{"compound": "clean 2×1-reconstructed Si(001) surface", "system": "band of the bend of GeH bonded to three Si (2 modes per cell) at the reacting site after the step SiH3CH3(g) → SiH2CH3* + H* (at neighbouring atoms of two dimers in one row (bare Ge and bare Ge)), in-plane cell area of 2.4 nm²", "method": "r2SCAN+rVV10", "remark": "the product may have lower forms", "min. harmonic freq. in the band [cm⁻¹]": 567, "highest harmonic frequency in the band [cm⁻¹]": 575}